Computed values

When TaNb3Ni2 [Amm2] (-2.4% biaxial strain in the (100) plane, other dimensions held) is calculated with DFT (PBEsol), the lowest zone-centre optic mode frequency (negative when imaginary) is 124.7 1/cm. We ran DFT (PBEsol) on monoclinic Mg$_2$Zn$_4$S$_2$TeSe$_3$ [No. 5] and found that its polycrystalline longitudinal elastic wave velocity v$_l$ is 4.540 km/s, its v$_t$ (polycrystal) is 2.309 km/s and its Debye characteristic temperature from elastic data is 269.6 K. When Hf2InN [P63/mmc] is calculated with r2SCAN+rVV10, the electronic density of states near the Fermi level (within about 0.2 eV) is 0.339 states/eV per atom. We ran PET-OMAD-S (machine-learned potential) on trigonal MgBi$_2$O$_6$ [No. 162] and found that its Hill shear modulus is 38.39 GPa, its E$_{VRH}$ is 101.0 GPa, its elastic stiffness coefficient c$_{11}$ is 200.0 GPa, its elastic stiffness coefficient c$_{12}$ is 122.0 GPa, its elastic stiffness coefficient c$_{13}$ is 64.11 GPa and its elastic stiffness coefficient c$_{33}$ is 74.31 GPa. When orthorhombic VMoIrAu [No. 47] is calculated with HSE06 hybrid DFT, the v$_t$ (polycrystal) is 3.150 km/s and the Debye characteristic temperature from elastic data is 427.1 K. We ran WC on hexagonal Mg$_2$LaHgP$_3$ [No. 194] (remark: doubtful: it includes the strain energy of another functional's geometry) and found that its formation enthalpy is -0.73 eV/atom. We ran r2SCAN+rVV10 on tetragonal Hf$_3$Se$_2$ [No. 139] and found that its lattice parameter a is 3.538 Å, its lattice constant c is 16.86 Å, its ρ is 10.91 g/cm³ and its average nearest-neighbor distance ⟨d$_{NN}$⟩ is 2.740 Å. When monoclinic Sc$_2$GaAlN$_4$ [No. 10] is calculated with PET-OMat-S (machine-learned potential), the average volume per atom is 10.3 A^3/atom. When TaRuNiCu [I-4m2] is calculated with r2SCAN-L, the average volume per atom is 13.6 A^3/atom. When tetragonal GeSiO$_4$ [No. 109] is calculated with GW (G0W0@r2SCAN), the calculated lowest direct band-gap energy E$_{dir}$ is 6.089 eV. We ran vdW-DF3-opt1 on AuK4RbSb2 [R-3m, no. 166] and found that its formation enthalpy is -0.52 eV/atom. We ran r2SCAN-L on La2MgNTl [P4/mmm, no. 123] and found that its formation enthalpy is -0.79 eV/atom.